First-principles data

the reaction CHC* → CH* + C* on Ir(211) was studied in RPBE//rev-vdW-DF2, where its activation barrier relative to the adsorbed reactant equals 1.32 eV.
Within rev-vdW-DF2, the reaction Al(CH2CHCH2)* → Al* + CH2CHCH2* on Al/Ni-terminated NiAl(110) (remark: this method missed its lab check; the saddle has no imaginary mode on a rigid slab) is found to have an activation barrier relative to the adsorbed reactant of 1.14 eV.
the reaction Cu(dmap)2* → Cu(CH3N(CH3)CH2C(CH3)O)(dmap)* + H* on Al-terminated θ-CuAl2(001) precovered with 1.1 dmap per nm² (1.83 nm² cell, dmap: 1-dimethylamino-2-propoxide) was studied in r2SCAN+rVV10//rev-vdW-DF2 (remark: the same calculation in rev-vdW-DF2 missed its lab check on clean surfaces' barriers; the surface itself rearranges), where its activation barrier relative to the adsorbed reactant equals 1.59 eV and its E<sub>TS</sub> relative to the gas-phase reactant equals -2.70 eV.
Within RPBE//rev-vdW-DF2, HCOOH* → CHOH* + O* on Mo(110) precovered with 10.7 O/nm² (1.12 nm² cell) (remark: the layer rearranges into a lower form than its reference; the layer has a lower arrangement that the search missed; the barrier may be far too high, as the path may not begin at the reactant's lowest pose; counts from the reactant's rearranged layer; the top may be too high, as its layer is in a higher form than the reactant's) is found to have an activation barrier relative to the adsorbed reactant of 1.41 eV.
Within optB88-vdW//rev-vdW-DF2, AlClI<sub>3</sub>* → AlClI<sub>2</sub>* + I* on the Al-terminated Al<sub>3</sub>Ti(110) surface (remark: the same calculation in rev-vdW-DF2 missed its lab check; a bond is so stretched that an adsorbate may be little more than its pieces; further bonds break past the saddle) is found to have an activation barrier relative to the adsorbed reactant of 0.01 eV.
the reaction SiBr* → Br* + Si* on Si/Ti-terminated C54-TiSi2(131) (axes a < b < c) was studied in rev-vdW-DF2 (remark: this method missed its lab check), where its activation barrier relative to the adsorbed reactant equals 0.14 eV.
AlH(CH<sub>3</sub>)F* → AlHF* + CH<sub>3</sub>* on the Al-terminated γ-TiAl (110) surface was studied in optB88-vdW//rev-vdW-DF2 (remark: the same calculation in rev-vdW-DF2 missed its lab check), where its activation barrier relative to the adsorbed reactant equals 0.81 eV and its E<sub>TS</sub> relative to the gas-phase reactant equals -1.00 eV.
SiH<sub>3</sub>SiH* → SiH<sub>3</sub>* + SiH* on Ni/Si-terminated NiSi(111) was studied in RPBE//rev-vdW-DF2 (remark: the surface itself rearranges), where its activation barrier relative to the adsorbed reactant equals 0.39 eV.
Within r2SCAN+rVV10//rev-vdW-DF2, CH<sub>2</sub>N* → HCN* + H* on Si-terminated TiSi(210) (b < c < a) (remark: the same calculation in rev-vdW-DF2 missed its lab check) is found to have an activation barrier relative to the adsorbed reactant of 1.40 eV.
Within rev-vdW-DF2, the surface reaction cyclo[CH(SiI<sub>2</sub>)CHCHCHCH]* → cyclo[CH(SiI)CHCHCHCH]* + I* over the Si-terminated (110) plane of Mo<sub>3</sub>Si (remark: this method missed its lab check) is found to have an activation barrier relative to the adsorbed reactant of 0.32 eV.
Within r2SCAN+rVV10//rev-vdW-DF2, the surface reaction SiCl<sub>2</sub>CH<sub>2</sub>CHCH<sub>2</sub>_ads → CH<sub>2</sub>CHCH<sub>2</sub>_ads + SiCl<sub>2</sub>_ads on NiSi<sub>2</sub>(111), Si termination (remark: the same calculation in rev-vdW-DF2 missed its lab check) is found to have an activation barrier relative to the adsorbed reactant of 1.33 eV.
the reaction Ru(cyclo[C(CH2)CHCHCHCH])(MeCp)* → Ru(MeCp)* + cyclo[C(CH2)CHCHCHCH]* on Ru(0001) was studied in RPBE//rev-vdW-DF2, where its activation barrier relative to the adsorbed reactant equals 0.11 eV.
Within rev-vdW-DF2, the dissociative step CoI → Co + I with all species adsorbed on Co/Si-terminated CoSi(100) (remark: this method missed its lab check) is found to have an activation barrier relative to the adsorbed reactant of 0.83 eV.
the reaction Al(MeCp)I2* → AlI2* + (MeCp)* on Al/Sc-terminated Al3Sc(111) was studied in rev-vdW-DF2 (remark: this method missed its lab check), where its activation barrier relative to the adsorbed reactant equals 0.20 eV and its E<sub>TS</sub> relative to the gas-phase reactant equals -2.28 eV.
the dissociation of adsorbed W(C<sub>6</sub>H<sub>6</sub>)<sub>2</sub> into adsorbed W(C<sub>6</sub>H<sub>6</sub>) and C<sub>6</sub>H<sub>6</sub> on the Si-terminated (112) surface of tetragonal WSi<sub>2</sub> was studied in RPBE//rev-vdW-DF2 (remark: the path may rise further; the barrier may be far too high, as the path may not begin at the reactant's lowest pose; only an estimate, as no saddle converged), where its activation barrier relative to the adsorbed reactant equals 1.78 eV and its E<sub>TS</sub> relative to the gas-phase reactant equals 1.84 eV.
Within r2SCAN+rVV10//rev-vdW-DF2, the surface reaction CHNH(ads) → HCN(ads) + H(ads) on the Mo/N-terminated (001) plane of β-Mo<sub>2</sub>N (remark: the same calculation in rev-vdW-DF2 missed its lab check) is found to have an activation barrier relative to the adsorbed reactant of 1.17 eV.